Relaxed structures from a DFT study of these cases:
- a Si dangling bond (backed by two Si and one O) with P in place of the Si near the interface of HfSiO4 on Si(001)
- a Si dangling bond (backed by two Si and one O) near the interface of HfSiO4 on Si(001)

They can include metastable forms and reference structures, such as a clean host or a free molecule. Learned potentials proposed many of the starting structures, and made any amorphous part.

A periodic cell (H3Hf19O88PSi122), relaxed in r2SCAN:
233
Lattice="10.8885 0 0 0 10.8885 0 -1.2979 0.0441 32.6726" pbc="T T T"
O 9.253 1.443 0.141
O 1.251 3.895 0.095
O 3.578 6.803 0.066
Si 4.794 5.737 0.428
Si 5.634 10.244 0.435
Si 0.29 5.198 0.48
Si 8.106 2.509 0.627
P 2.366 2.785 0.605
Si 7.435 8.646 0.616
Si 10.374 0.379 0.691
Si 2.549 7.923 0.722
Si 9.332 4.189 1.725
Si 6.48 1.24 1.751
Si 6.434 6.863 1.784
Si 3.845 9.534 1.838
Si 3.755 4.088 1.87
Si 9.195 9.585 1.876
Si 1.091 1.502 2.01
Si 1.104 6.734 2.066
Si 5.167 2.679 3.122
Si 7.886 5.498 3.076
Si 2.47 0.024 3.195
Si 10.55 8.181 3.216
Si 7.851 0.03 3.271
Si 10.584 2.863 3.283
Si 5.122 8.155 3.271
Si 2.495 5.42 3.38
Si 6.545 4.092 4.469
Si 1.077 9.547 4.542
Si 3.804 1.386 4.571
Si 9.226 1.429 4.585
Si 9.184 6.824 4.559
Si 6.496 9.537 4.613
Si 1.071 4.111 4.692
Si 3.82 6.827 4.681
Si 10.61 0.04 5.906
Si 7.867 2.775 5.929
Si 5.214 5.433 5.93
Si 5.142 0.027 5.954
Si 2.44 2.713 5.976
Si 10.566 5.5 5.96
Si 2.419 8.209 5.962
Si 7.858 8.174 5.959
Si 1.07 1.36 7.33
Si 6.516 1.4 7.29
Si 3.819 4.099 7.291
Si 9.226 4.119 7.322
Si 6.525 6.803 7.339
Si 1.05 6.851 7.308
Si 3.782 9.562 7.332
Si 9.248 9.559 7.272
Si 7.879 0.023 8.631
Si 2.438 5.475 8.627
Si 2.427 0.019 8.71
Si -0.295 2.745 8.673
Si 5.169 2.752 8.66
Si 7.885 5.461 8.713
Si -0.297 8.211 8.661
Si 5.146 8.181 8.681
Si 3.821 1.403 10.024
Si 9.21 1.375 10.019
Si 1.099 4.119 10.008
Si 3.765 6.82 10.036
Si 9.249 6.855 10.038
Si 6.537 9.553 10.022
Si 6.504 4.096 10.061
Si 1.058 9.532 10.055
Si 5.18 0.039 11.376
Si 7.844 2.704 11.413
Si 2.487 2.786 11.373
Si -0.257 5.492 11.363
Si 5.134 5.475 11.401
Si 2.415 8.169 11.426
Si 7.882 8.194 11.413
Si -0.323 10.899 11.372
Si 1.099 1.385 12.624
Si 9.243 4.119 12.656
Si 3.827 9.56 12.713
Si 6.483 1.357 12.841
Si 3.823 4.125 12.821
Si 1.064 6.807 12.82
Si 6.49 6.835 12.759
Si 9.226 9.561 12.796
Si -0.234 2.76 13.925
Si 2.437 0.046 13.999
Si 7.85 5.404 14.038
Si 5.165 8.25 14.138
Si 5.148 2.749 14.236
Si 2.464 5.478 14.201
Si -0.326 8.177 14.161
Si 7.844 10.867 14.207
Si 9.313 1.453 15.29
Si 1.05 4.04 15.417
Si 9.083 6.826 15.431
Si 1.147 9.568 15.398
Si 3.663 1.383 15.503
Si 3.852 6.876 15.547
Si 6.599 4.077 15.573
Si 6.518 9.498 15.685
Si -0.134 0.198 16.603
Si -0.503 5.306 16.583
Si 5.62 5.878 16.712
Si 8.355 2.969 16.794
Si 2.731 8.531 16.821
Si 4.893 10.794 16.824
Si 2.008 2.447 16.887
Si 7.318 7.547 16.889
O 9.357 4.206 17.249
O 0.894 1.276 17.37
O 3.844 9.644 17.524
H 9.976 10.339 17.621
O 0.317 6.184 17.673
O 5.352 0.821 18.111
O 8.202 2.045 18.101
H 5.244 5.521 18.102
O 2.065 8.214 18.284
O 2.371 2.983 18.37
O 7.625 7.539 18.503
Hf 0.575 7.169 19.314
O 3.145 0.644 19.621
Si 4.777 1.001 19.608
O -0.319 0.453 19.84
O 9.905 8.566 19.775
Hf 3.188 9.417 19.893
Hf 8.832 1.725 19.958
Hf 1.511 2.1 19.982
O 9.804 5.887 20.01
O -0.123 3.263 20.149
O 4.149 7.733 20.082
O 5.085 2.448 20.233
O 7.504 0.389 20.304
O 4.329 5.047 20.253
O 1.94 6.253 20.323
O 1.263 9.216 20.346
Hf 8.234 7.292 20.369
O 8.315 3.639 20.452
Si -0.237 9.845 20.511
O 5.196 10.538 20.474
Si 9.706 4.39 20.724
Si 3.512 6.372 20.733
Si 4.237 3.62 21.012
O 2.695 3.171 21.094
O 7.593 8.99 21.277
Si 6.615 10.364 21.445
O 7.038 6.227 21.661
O 1.383 0.95 21.889
O 9.329 1.663 22.11
O 3.165 9.76 22.054
O -0.632 9.906 22.074
O 9.952 4.732 22.299
O 3.619 6.578 22.313
O 9.288 7.362 22.352
O 4.898 3.881 22.503
O 5.732 9.247 22.611
Si 2.664 0.296 22.715
O 6.91 0.571 22.657
O 3.835 1.351 22.92
Si 8.017 1.669 23.127
Si 9.655 6.036 23.227
Hf 7.342 8.006 23.202
Hf -0.185 0.396 23.319
Hf 6.545 5.041 23.332
Hf 4.128 8.194 23.33
O 7.33 3.109 23.375
O 5.732 6.967 23.907
O 2.082 7.99 24.028
O 8.244 5.9 24.059
O 1.849 10.899 24.102
Hf 4.579 2.674 24.203
O 0.039 6.186 24.187
O 8.903 0.996 24.357
O 7.841 9.142 24.668
Si 1.34 6.817 24.889
O 5.676 1.293 25.026
O -0.234 10.022 24.959
O 5.621 4.381 25.17
O 2.435 5.659 25.218
O 3.976 9.22 25.169
O 3.014 3.108 25.327
Hf 1.746 9.433 25.727
Hf 8.864 10.321 25.805
Si 2.527 4.38 26.209
O 0.962 7.68 26.206
Si 5.911 1.092 26.59
Si 4.532 9.267 26.695
O 7.448 0.675 26.93
O 1.069 4.259 26.936
O -1.049 1.175 26.962
O 5.664 8.167 27.06
O 5.056 10.73 27.103
Hf 5.715 4.42 27.215
O 1.226 10.649 27.209
O 5.625 2.491 27.308
O 3.588 4.603 27.446
O 8.993 9.17 27.41
O 3.164 9.087 27.527
O 7.633 4.711 27.735
Si 0.22 0.777 27.828
O 1.129 2.014 28.43
O 5.196 6.141 28.635
Si 5.814 7.646 28.616
Hf 8.417 1.09 28.688
Hf 0.604 4.094 28.786
O 9.573 3.205 28.893
Si 8.487 8.883 28.91
Si 8.652 4.598 28.987
O 7.397 7.67 28.993
O 3.516 0.844 29.093
O -0.918 5.611 29.061
O -0.576 0.281 29.186
O 5.257 3.808 29.541
O 7.85 10.258 29.472
Si 2.299 1.702 29.628
O 1.63 5.727 29.625
O 4.924 8.561 29.586
Hf 3.682 5.043 29.693
Hf 3.364 9.768 29.66
O 7.178 2.071 29.787
O -1.078 8.497 29.831
O 2.409 3.321 29.91
O 1.627 8.785 29.936
O 7.727 4.552 30.329
Si 6.553 3.4 30.427
Hf 0.19 7.012 30.404
O 1.557 0.705 30.675
Hf 0.208 10.11 30.759
O 3.971 5.379 31.586
O 3.857 10.252 31.557
O -0.89 6.041 31.732
H 6.566 8.287 31.92
O 6.114 3.196 31.961
O -1.05 10.789 32.047
O 0.396 8.42 32.063

A periodic cell (H3Hf19O88PSi122, charge +1, net moment 1 μB), relaxed in r2SCAN:
233
Lattice="10.8885 0 0 0 10.8885 0 -1.2979 0.0441 32.6726" pbc="T T T"
O 9.249 1.448 0.141
O 1.246 3.897 0.096
O 3.581 6.809 0.071
Si 4.796 5.742 0.419
Si 5.631 10.248 0.426
Si 0.289 5.205 0.469
Si 8.102 2.517 0.619
P 2.36 2.791 0.606
Si 7.434 8.65 0.604
Si 10.37 0.384 0.685
Si 2.549 7.929 0.715
Si 6.477 1.244 1.742
Si 9.332 4.195 1.715
Si 6.435 6.868 1.774
Si 3.845 9.538 1.833
Si 3.756 4.094 1.861
Si 9.191 9.589 1.868
Si 1.088 1.506 2.006
Si 1.103 6.738 2.058
Si 5.166 2.682 3.114
Si 7.884 5.503 3.067
Si 2.469 0.027 3.189
Si 10.548 8.186 3.207
Si 7.848 0.035 3.263
Si 10.579 2.872 3.276
Si 5.123 8.158 3.263
Si 2.492 5.425 3.372
Si 6.546 4.095 4.456
Si 9.185 6.827 4.548
Si 1.076 9.549 4.531
Si 3.804 1.389 4.56
Si 9.225 1.432 4.572
Si 6.497 9.539 4.602
Si 1.072 4.113 4.682
Si 3.821 6.829 4.67
Si 5.142 0.029 5.946
Si 10.608 0.042 5.899
Si 7.865 2.779 5.922
Si 5.214 5.435 5.923
Si 2.441 2.715 5.97
Si 10.564 5.504 5.954
Si 2.417 8.212 5.953
Si 7.858 8.177 5.952
Si 1.07 1.361 7.318
Si 6.517 1.4 7.278
Si 3.821 4.1 7.28
Si 9.226 4.119 7.31
Si 6.527 6.803 7.326
Si 1.052 6.852 7.297
Si 3.783 9.563 7.319
Si 9.249 9.559 7.26
Si 7.879 0.023 8.626
Si 2.44 5.477 8.622
Si 2.426 0.019 8.704
Si -0.294 2.745 8.668
Si 5.169 2.753 8.656
Si 7.884 5.463 8.71
Si -0.297 8.213 8.656
Si 5.146 8.182 8.675
Si 3.821 1.401 10.014
Si 9.212 1.374 10.009
Si 1.1 4.119 9.996
Si 3.769 6.821 10.025
Si 9.25 6.855 10.027
Si 1.062 9.53 10.044
Si 6.536 9.552 10.011
Si 6.506 4.095 10.052
Si 5.178 0.038 11.376
Si 7.846 2.702 11.412
Si 2.487 2.786 11.374
Si -0.255 5.491 11.36
Si 5.136 5.474 11.401
Si 2.418 8.17 11.425
Si 7.88 8.194 11.411
Si -0.323 10.897 11.371
Si 1.1 1.381 12.617
Si 9.243 4.12 12.647
Si 3.828 9.558 12.71
Si 6.482 1.357 12.832
Si 3.825 4.124 12.814
Si 1.067 6.805 12.81
Si 6.488 6.837 12.753
Si 9.225 9.558 12.786
Si -0.236 2.76 13.932
Si 2.436 0.046 14.008
Si 7.852 5.403 14.043
Si 5.163 8.247 14.146
Si 5.149 2.749 14.236
Si 2.467 5.48 14.203
Si -0.325 8.173 14.158
Si 7.84 10.863 14.203
Si 9.307 1.444 15.28
Si 1.057 4.039 15.41
Si 9.083 6.828 15.424
Si 1.143 9.56 15.39
Si 3.666 1.389 15.498
Si 6.6 4.077 15.57
Si 3.85 6.875 15.552
Si 6.521 9.497 15.679
Si -0.146 0.186 16.597
Si -0.496 5.309 16.591
Si 5.616 5.872 16.719
Si 8.359 2.962 16.802
Si 2.726 8.536 16.833
Si 4.894 10.796 16.829
Si 2.002 2.442 16.897
Si 7.32 7.542 16.9
O 9.364 4.201 17.234
O 0.889 1.266 17.332
O 3.844 9.647 17.501
H 9.969 10.332 17.62
O 0.319 6.194 17.669
O 5.353 0.819 18.113
O 8.211 2.036 18.1
H 5.239 5.508 18.106
O 2.052 8.228 18.285
O 2.357 2.973 18.375
O 7.629 7.54 18.503
Hf 0.575 7.173 19.326
O 3.145 0.646 19.62
Si 4.778 1.003 19.614
O -0.313 0.452 19.841
O 9.905 8.57 19.777
Hf 3.189 9.427 19.941
Hf 8.837 1.72 19.973
Hf 1.517 2.108 20.021
O 9.809 5.889 20.008
O 4.152 7.738 20.061
O 5.086 2.453 20.229
O -0.116 3.268 20.157
O 4.34 5.051 20.249
O 7.5 0.391 20.306
O 1.95 6.254 20.314
O 8.32 3.639 20.442
Hf 8.235 7.293 20.383
O 1.26 9.205 20.365
Si -0.238 9.845 20.522
O 5.194 10.542 20.481
Si 9.707 4.393 20.727
Si 3.522 6.378 20.726
Si 4.251 3.629 21.017
O 2.706 3.186 21.106
O 7.594 8.993 21.282
Si 6.616 10.366 21.455
O 7.042 6.229 21.662
O 1.389 0.953 21.896
O 9.33 1.664 22.109
O 3.167 9.766 22.066
O -0.634 9.913 22.082
O 9.947 4.735 22.301
O 3.628 6.592 22.303
O 9.294 7.365 22.347
O 4.91 3.886 22.506
O 5.732 9.249 22.616
Si 2.668 0.303 22.732
O 6.912 0.576 22.662
O 3.841 1.357 22.919
Si 8.021 1.673 23.132
Si 9.661 6.042 23.228
Hf 7.348 8.009 23.212
Hf -0.183 0.397 23.334
Hf 6.555 5.04 23.344
Hf 4.138 8.191 23.349
O 7.343 3.116 23.378
O 5.737 6.969 23.916
O 2.091 7.995 24.034
O 8.249 5.916 24.062
O 1.851 10.908 24.114
Hf 4.579 2.681 24.21
O 0.048 6.192 24.181
O 8.909 1 24.359
O 7.841 9.152 24.669
Si 1.347 6.82 24.89
O 5.676 1.298 25.027
O -0.233 10.023 24.966
O 5.623 4.385 25.169
O 2.442 5.661 25.216
O 3.979 9.23 25.174
O 3.013 3.11 25.33
Hf 1.748 9.434 25.738
Hf 8.865 10.325 25.813
Si 2.526 4.384 26.21
O 0.966 7.68 26.209
Si 5.911 1.099 26.593
Si 4.537 9.277 26.699
O 7.447 0.679 26.93
O 1.066 4.267 26.932
O -1.049 1.178 26.961
O 5.669 8.178 27.065
O 5.053 10.741 27.11
Hf 5.716 4.428 27.218
O 1.222 10.645 27.222
O 5.629 2.5 27.309
O 3.587 4.607 27.448
O 8.989 9.171 27.413
O 3.167 9.091 27.529
O 7.631 4.723 27.736
Si 0.219 0.782 27.83
O 1.128 2.021 28.428
O 5.192 6.149 28.633
Si 5.813 7.653 28.62
Hf 8.414 1.099 28.688
Hf 0.602 4.1 28.781
O 9.572 3.215 28.892
Si 8.482 8.891 28.913
Si 8.651 4.609 28.987
O 7.394 7.676 29.003
O 3.513 0.85 29.095
O -0.919 5.622 29.059
O -0.58 0.294 29.19
O 5.257 3.817 29.538
O 7.847 10.268 29.473
Si 2.297 1.709 29.628
O 1.629 5.735 29.621
O 4.92 8.567 29.59
Hf 3.679 5.05 29.685
Hf 3.359 9.773 29.651
O 7.178 2.079 29.792
O -1.081 8.508 29.832
O 2.406 3.328 29.91
O 1.621 8.79 29.932
O 7.727 4.562 30.331
Si 6.552 3.41 30.424
Hf 0.188 7.021 30.39
O 1.553 0.715 30.677
Hf 0.208 10.118 30.753
O 3.972 5.383 31.582
O 3.849 10.257 31.555
O -0.888 6.048 31.727
H 6.568 8.289 31.912
O 6.109 3.208 31.96
O 0.396 8.426 32.061
O -1.049 10.792 32.051

A periodic cell (H3Hf19O88PSi122, charge +2), relaxed in r2SCAN:
233
Lattice="10.8885 0 0 0 10.8885 0 -1.2979 0.0441 32.6726" pbc="T T T"
O 9.241 1.455 0.144
O 1.234 3.897 0.104
O 3.582 6.817 0.077
Si 4.798 5.751 0.408
Si 5.623 10.251 0.417
Si 0.281 5.218 0.46
Si 8.092 2.524 0.612
P 2.34 2.807 0.635
Si 7.429 8.656 0.592
Si 10.356 0.385 0.681
Si 2.544 7.936 0.708
Si 6.47 1.248 1.736
Si 9.326 4.204 1.705
Si 6.433 6.875 1.767
Si 3.841 9.541 1.831
Si 3.759 4.105 1.858
Si 9.18 9.591 1.864
Si 1.077 1.502 2.011
Si 1.097 6.745 2.052
Si 5.161 2.685 3.109
Si 7.876 5.51 3.063
Si 2.464 0.028 3.189
Si 10.54 8.193 3.2
Si 7.838 0.039 3.257
Si 10.563 2.887 3.273
Si 5.119 8.163 3.257
Si 2.48 5.433 3.369
Si 6.545 4.095 4.449
Si 9.185 6.826 4.539
Si 1.072 9.547 4.526
Si 3.804 1.389 4.554
Si 9.224 1.43 4.562
Si 6.496 9.536 4.595
Si 1.074 4.108 4.675
Si 3.823 6.827 4.662
Si 5.14 0.029 5.941
Si 10.605 0.042 5.895
Si 7.862 2.782 5.917
Si 5.212 5.434 5.92
Si 2.413 8.21 5.946
Si 7.856 8.178 5.949
Si 2.44 2.713 5.968
Si 10.558 5.505 5.95
Si 1.072 1.355 7.31
Si 6.521 1.392 7.269
Si 3.825 4.094 7.274
Si 9.229 4.112 7.302
Si 1.057 6.845 7.288
Si 6.531 6.797 7.317
Si 3.786 9.556 7.307
Si 9.252 9.553 7.253
Si 7.879 0.019 8.624
Si 2.442 5.471 8.62
Si 2.427 0.013 8.699
Si -0.293 2.739 8.666
Si 5.17 2.747 8.653
Si 7.884 5.459 8.708
Si -0.296 8.208 8.653
Si 5.147 8.179 8.671
Si 3.825 1.39 10.005
Si 9.217 1.365 10.003
Si 1.104 4.111 9.989
Si 6.511 4.084 10.045
Si 3.776 6.813 10.018
Si 9.255 6.846 10.02
Si 1.071 9.52 10.036
Si 6.539 9.544 10.003
Si 5.179 0.029 11.375
Si 7.851 2.694 11.411
Si 2.489 2.778 11.373
Si -0.251 5.482 11.359
Si 5.14 5.466 11.4
Si 2.424 8.162 11.425
Si 7.881 8.186 11.409
Si -0.319 10.888 11.369
Si 1.105 1.37 12.611
Si 9.247 4.113 12.642
Si 6.491 6.83 12.748
Si 3.834 9.548 12.707
Si 6.486 1.348 12.824
Si 3.83 4.115 12.808
Si 1.074 6.794 12.803
Si 9.229 9.546 12.778
Si -0.234 2.751 13.938
Si 2.439 0.039 14.014
Si 7.857 5.395 14.046
Si 5.154 2.742 14.235
Si 2.473 5.473 14.205
Si -0.32 8.161 14.154
Si 5.165 8.236 14.151
Si 7.841 10.852 14.199
Si 9.305 1.431 15.274
Si 1.065 4.031 15.403
Si 9.087 6.823 15.419
Si 1.142 9.548 15.382
Si 3.672 1.388 15.492
Si 6.603 4.071 15.567
Si 3.851 6.867 15.555
Si 6.527 9.488 15.673
Si -0.151 0.169 16.594
Si -0.489 5.304 16.6
Si 5.616 5.86 16.726
Si 8.364 2.949 16.808
Si 2.724 8.533 16.841
Si 4.897 10.793 16.832
Si 1.999 2.432 16.904
Si 7.324 7.532 16.908
O 9.37 4.191 17.222
O 0.89 1.252 17.303
O 3.846 9.644 17.476
H 9.969 10.319 17.622
O 0.324 6.194 17.666
O 5.355 0.811 18.115
O 8.218 2.022 18.099
H 5.238 5.488 18.11
O 2.041 8.235 18.284
O 2.349 2.961 18.378
O 7.634 7.537 18.504
Hf 0.577 7.174 19.336
O 3.146 0.643 19.618
Si 4.78 1.001 19.618
O -0.309 0.448 19.844
O 9.905 8.571 19.779
Hf 8.84 1.713 19.985
Hf 1.521 2.111 20.049
O 9.812 5.887 20.006
O 4.153 7.741 20.042
Hf 3.191 9.432 19.986
O 5.087 2.454 20.224
O -0.11 3.268 20.163
O 4.349 5.054 20.246
O 7.497 0.391 20.311
O 1.957 6.254 20.31
O 8.324 3.637 20.434
Hf 8.237 7.291 20.396
O 1.259 9.194 20.379
Si -0.238 9.842 20.53
O 5.192 10.543 20.49
Si 9.709 4.393 20.729
Si 3.531 6.383 20.719
Si 4.262 3.634 21.019
O 2.715 3.195 21.114
O 7.595 8.993 21.287
Si 6.616 10.365 21.465
O 7.045 6.228 21.665
O 1.394 0.953 21.902
O 9.329 1.664 22.11
O 3.167 9.768 22.082
O -0.636 9.916 22.088
O 9.944 4.735 22.303
O 3.638 6.606 22.294
O 9.298 7.365 22.345
O 4.92 3.889 22.507
O 5.732 9.246 22.622
Si 2.671 0.309 22.748
O 6.913 0.576 22.668
O 3.845 1.361 22.919
Si 8.023 1.673 23.138
Si 9.666 6.043 23.231
Hf 7.353 8.008 23.22
Hf -0.183 0.397 23.345
O 7.349 3.118 23.383
Hf 6.562 5.038 23.352
Hf 4.147 8.185 23.368
O 5.742 6.968 23.927
O 2.097 7.998 24.041
O 8.254 5.924 24.065
O 1.85 10.917 24.126
Hf 4.58 2.685 24.214
O 0.055 6.194 24.179
O 8.913 1.002 24.363
O 7.84 9.157 24.671
Si 1.351 6.821 24.894
O 5.67 1.299 25.034
O -0.232 10.023 24.972
O 5.624 4.386 25.169
O 2.449 5.664 25.216
O 3.98 9.243 25.182
O 3.013 3.111 25.332
Hf 1.747 9.435 25.745
Hf 8.863 10.327 25.82
Si 2.525 4.386 26.209
O 0.967 7.68 26.214
Si 5.908 1.104 26.599
Si 4.539 9.287 26.705
O 7.445 0.68 26.932
O 1.063 4.272 26.927
O -1.051 1.182 26.962
O 5.674 8.191 27.07
O 5.046 10.752 27.125
Hf 5.716 4.435 27.217
O 1.22 10.645 27.233
O 5.635 2.507 27.314
O 8.986 9.174 27.417
O 3.584 4.608 27.451
O 3.169 9.091 27.535
O 7.628 4.735 27.737
Si 0.217 0.788 27.831
O 1.124 2.028 28.43
O 5.189 6.156 28.629
Si 5.813 7.659 28.623
Hf 8.41 1.108 28.688
Hf 0.598 4.108 28.775
O 9.568 3.227 28.891
Si 8.476 8.899 28.917
Si 8.648 4.621 28.987
O 7.393 7.682 29.012
O 3.498 0.853 29.108
O -0.922 5.634 29.059
O -0.584 0.303 29.193
O 5.253 3.825 29.538
O 7.843 10.277 29.477
Si 2.285 1.72 29.637
O 1.627 5.747 29.614
O 4.919 8.569 29.597
Hf 3.357 9.773 29.638
Hf 3.675 5.057 29.674
O 7.178 2.086 29.8
O -1.085 8.519 29.836
O 2.398 3.339 29.914
O 1.614 8.802 29.93
O 7.725 4.572 30.333
Si 6.55 3.42 30.421
Hf 0.184 7.031 30.374
O 1.533 0.744 30.699
Hf 0.205 10.131 30.751
O 3.972 5.39 31.578
O 3.834 10.26 31.555
O -0.887 6.054 31.722
H 6.569 8.292 31.903
O 6.103 3.22 31.959
O 0.394 8.432 32.059
O -1.053 10.792 32.06

A periodic cell (H3Hf19O88PSi122), relaxed in HSE06:
233
Lattice="10.8885 0 0 0 10.8885 0 -1.2979 0.0441 32.6726" pbc="T T T"
O 1.24 3.892 0.143
O 3.58 6.801 0.101
O 9.259 1.437 0.17
Si 4.79 5.732 0.448
Si 0.285 5.197 0.505
Si 5.629 10.242 0.459
Si 8.111 2.504 0.64
P 2.358 2.788 0.633
Si 7.428 8.649 0.648
Si 10.376 0.374 0.719
Si 2.547 7.919 0.739
Si 9.33 4.186 1.744
Si 6.48 1.238 1.765
Si 6.43 6.859 1.802
Si 3.751 4.087 1.891
Si 3.843 9.529 1.859
Si 9.19 9.587 1.902
Si 1.091 1.502 2.035
Si 1.099 6.735 2.085
Si 5.167 2.676 3.135
Si 7.884 5.496 3.091
Si 2.471 0.021 3.213
Si 10.546 8.181 3.234
Si 7.846 0.032 3.289
Si 10.58 2.864 3.3
Si 5.12 8.151 3.286
Si 2.491 5.421 3.396
Si 6.545 4.09 4.479
Si 3.805 1.384 4.582
Si 9.223 1.429 4.598
Si 9.182 6.821 4.572
Si 1.076 9.546 4.554
Si 6.493 9.534 4.624
Si 1.069 4.111 4.705
Si 3.818 6.826 4.695
Si 10.609 0.039 5.913
Si 7.865 2.775 5.939
Si 5.213 5.43 5.937
Si 5.141 0.025 5.963
Si 2.44 2.711 5.983
Si 10.565 5.499 5.969
Si 2.417 8.208 5.971
Si 7.857 8.172 5.967
Si 1.069 1.359 7.333
Si 6.515 1.398 7.294
Si 3.819 4.098 7.294
Si 9.225 4.118 7.327
Si 6.524 6.801 7.343
Si 1.048 6.85 7.313
Si 3.781 9.561 7.338
Si 9.248 9.557 7.275
Si 7.88 0.021 8.63
Si 2.438 5.474 8.626
Si 2.425 0.018 8.711
Si -0.295 2.743 8.673
Si 5.168 2.751 8.66
Si 7.884 5.46 8.715
Si -0.297 8.211 8.661
Si 5.145 8.179 8.681
Si 3.819 1.403 10.02
Si 9.21 1.374 10.016
Si 1.099 4.117 10.003
Si 3.765 6.818 10.032
Si 9.249 6.854 10.034
Si 6.537 9.551 10.017
Si 6.504 4.094 10.059
Si 1.058 9.53 10.053
Si 5.181 0.038 11.365
Si 7.844 2.701 11.407
Si 2.488 2.785 11.367
Si -0.256 5.489 11.352
Si 5.134 5.474 11.394
Si 2.416 8.168 11.419
Si 7.882 8.193 11.405
Si -0.324 10.899 11.366
Si 1.099 1.384 12.615
Si 9.244 4.119 12.643
Si 6.49 6.834 12.748
Si 3.829 9.56 12.7
Si 6.481 1.355 12.829
Si 3.825 4.124 12.811
Si 1.065 6.803 12.806
Si 9.224 9.56 12.784
Si -0.236 2.761 13.91
Si 2.442 0.046 13.982
Si 7.85 5.404 14.021
Si -0.326 8.172 14.139
Si 5.167 8.25 14.121
Si 5.15 2.749 14.221
Si 2.466 5.478 14.186
Si 7.838 10.862 14.192
Si 9.306 1.45 15.268
Si 1.052 4.04 15.398
Si 9.083 6.825 15.409
Si 1.151 9.561 15.367
Si 3.667 1.385 15.487
Si 3.857 6.879 15.525
Si 6.605 4.076 15.553
Si 6.515 9.492 15.671
Si -0.135 0.189 16.56
Si -0.502 5.307 16.559
Si 5.626 5.88 16.685
Si 8.358 2.967 16.778
Si 2.734 8.534 16.801
Si 4.891 10.793 16.811
Si 2.002 2.439 16.861
Si 7.324 7.544 16.874
O 9.359 4.205 17.212
O 0.897 1.262 17.31
O 3.839 9.649 17.503
H 9.986 10.335 17.589
O 0.304 6.184 17.658
O 5.348 0.813 18.102
O 8.213 2.059 18.093
H 5.24 5.517 18.07
O 2.347 2.964 18.35
O 2.069 8.213 18.26
O 7.639 7.535 18.484
Hf 0.586 7.168 19.291
O 3.155 0.65 19.62
Si 4.786 1.004 19.601
O -0.321 0.452 19.826
O 9.919 8.563 19.765
Hf 3.196 9.423 19.883
Hf 8.834 1.73 19.952
Hf 1.526 2.111 19.989
O 9.816 5.889 20.007
O 4.152 7.739 20.058
O 5.089 2.454 20.218
O -0.114 3.263 20.154
O 7.502 0.4 20.304
O 4.345 5.057 20.252
O 1.955 6.258 20.299
O 1.272 9.222 20.32
O 8.331 3.644 20.449
Hf 8.244 7.295 20.355
Si -0.226 9.846 20.495
O 5.201 10.545 20.47
Si 9.719 4.395 20.722
Si 3.521 6.383 20.716
Si 4.253 3.629 21.004
O 2.714 3.184 21.085
O 7.594 8.991 21.263
Si 6.622 10.368 21.439
O 7.058 6.235 21.659
O 1.389 0.956 21.883
O 3.17 9.767 22.048
O 9.33 1.657 22.106
O -0.613 9.907 22.056
O 9.963 4.741 22.294
O 3.622 6.606 22.292
O 9.293 7.366 22.342
O 4.912 3.881 22.497
O 5.74 9.249 22.605
Si 2.664 0.299 22.71
O 6.92 0.565 22.656
O 3.825 1.358 22.931
Si 8.023 1.666 23.124
Si 9.663 6.044 23.216
Hf 7.35 8.007 23.189
Hf -0.185 0.393 23.309
Hf 6.563 5.041 23.327
Hf 4.136 8.201 23.333
O 7.34 3.105 23.37
O 5.74 6.966 23.889
O 2.096 7.987 24.039
O 8.255 5.905 24.05
O 1.842 10.895 24.089
Hf 4.576 2.685 24.202
O 0.047 6.196 24.174
O 8.91 0.993 24.351
O 7.86 9.128 24.663
Si 1.34 6.82 24.891
O 5.668 1.308 25.03
O -0.236 10.031 24.953
O 5.631 4.383 25.165
O 2.425 5.661 25.234
O 3.969 9.222 25.18
O 3.017 3.123 25.329
Hf 1.738 9.439 25.722
Hf 8.862 10.317 25.803
Si 2.527 4.383 26.219
O 0.951 7.689 26.197
Si 5.909 1.098 26.59
Si 4.518 9.28 26.707
O 7.441 0.666 26.927
O -1.061 1.17 26.977
O 1.078 4.25 26.95
O 5.642 8.176 27.075
O 5.046 10.743 27.1
Hf 5.717 4.425 27.215
O 1.212 10.66 27.196
O 5.64 2.498 27.309
O 8.988 9.177 27.419
O 3.594 4.605 27.451
O 3.152 9.108 27.537
O 7.632 4.716 27.743
Si 0.211 0.773 27.837
O 1.116 2.008 28.446
O 5.188 6.141 28.641
Si 5.798 7.649 28.624
Hf 8.41 1.085 28.688
Hf 0.597 4.089 28.794
O 9.567 3.204 28.892
Si 8.48 8.885 28.915
Si 8.647 4.592 28.992
O 7.381 7.682 28.994
O 3.501 0.839 29.117
O -0.922 5.6 29.077
O -0.582 0.276 29.194
O 7.85 10.258 29.481
Si 2.282 1.695 29.642
O 5.259 3.812 29.558
O 1.619 5.718 29.641
O 4.905 8.553 29.597
Hf 3.679 5.034 29.709
Hf 3.354 9.769 29.687
O 7.179 2.072 29.788
O -1.09 8.489 29.841
O 2.399 3.314 29.912
O 1.614 8.793 29.95
O 7.727 4.546 30.334
Si 6.556 3.394 30.435
Hf 0.177 7.003 30.419
O 1.542 0.701 30.687
Hf 0.192 10.104 30.772
O 3.953 5.372 31.603
O 3.853 10.248 31.583
O -0.886 6.032 31.755
O 6.129 3.186 31.97
H 6.561 8.293 31.954
O 0.4 8.409 32.073
O -1.048 10.775 32.082
